Computed values

At the rev-vdW-DF2 level, the reaction Ir(C2H4)2(acac)* → Ir(CH3C(O)CC(CH3)O)(C2H4)2* + H* on Ir(111) precovered with 2.5 acac per nm² (1.61 nm² cell, acac: acetylacetonate) (remark: the barrier may be far too high, as the path may not begin at the reactant's lowest pose) shows a TS C···H distance (bond cleavage) of 1.38 Å, an absolute value of the transition-state imaginary frequency, frozen slab of 309 cm-1, a q_Bader(ads) at the TS of -0.62 e and a ZPVE correction to the forward barrier height of -0.13 eV.

According to rev-vdW-DF2, the reaction CoCp(CO)2* → Co(cyclo[CCHCHCHCH])(CO)2* + H* on Si-terminated CoSi2(111) precovered with 8.1 H per nm² (1.49 nm² cell) (remark: the layer has a lower arrangement that the search missed; the layer rearranges into a lower form than its reference) has a TS C···H distance (bond cleavage) of 1.61 Å, an absolute value of the transition-state imaginary frequency, frozen slab of 1142 cm-1, a q_Bader(ads) at the TS of -2.34 e and a ZPVE correction to the forward barrier height of -0.17 eV.

According to rev-vdW-DF2, the reaction Ru(tmm)(CO)3* → Ru(CH2C(CH)CH2)(CO)3* + H* on Ru(10-15) precovered with 8.9 CO per nm² (1.69 nm² cell, tmm: trimethylenemethane) has a TS C···H distance (bond cleavage) of 1.71 Å, an absolute value of the transition-state imaginary frequency, frozen slab of 680 cm-1, a q_Bader(ads) at the TS of -0.70 e and a ZPVE correction to the forward barrier height of -0.14 eV.

At the rev-vdW-DF2 level, the reaction Rh(CH2CHCHCH2)(Cp)* → Rh(cyclo[CCHCHCHCH])(CH2CHCHCH2)* + H* on Rh(100) (remark: it probably has a faster way to split) shows a TS C···H distance (bond cleavage) of 1.54 Å, an absolute value of the transition-state imaginary frequency, frozen slab of 761 cm-1, a q_Bader(ads) at the TS of -0.39 e and a ZPVE correction to the forward barrier height of -0.10 eV.

At the rev-vdW-DF2 level, the reaction CHCHCHCHC* → CHCCHCHC* + H* on Al/Cu-terminated η2-CuAl(001) (axes b < c < a) shows a TS C···H distance (bond cleavage) of 1.60 Å, an absolute value of the transition-state imaginary frequency, frozen slab of 1203 cm-1, a q_Bader(ads) at the TS of -3.09 e and a ZPVE correction to the forward barrier height of -0.25 eV.

At the rev-vdW-DF2 level, the reaction Ru(EtCp)2* → Ru(cyclo[C(CHCH3)CHCHCHCH])(EtCp)* + H* on Al-terminated RuAl(100) precovered with 13.6 H per nm² (slab cell with a surface area of 1.61 nm²) shows a TS C···H distance (bond cleavage) of 1.56 Å, an absolute value of the transition-state imaginary frequency, frozen slab of 1310 cm-1, a q_Bader(ads) at the TS of -0.59 e and a ZPVE correction to the forward barrier height of -0.16 eV.

At the rev-vdW-DF2 level, the reaction CH* → C* + H* on Al-terminated D023-ZrAl3(110) (remark: the surface itself rearranges) shows a TS C···H distance (bond cleavage) of 1.59 Å, an absolute value of the transition-state imaginary frequency, frozen slab of 1069 cm-1, a q_Bader(ads) at the TS of -2.50 e and a ZPVE correction to the forward barrier height of -0.13 eV.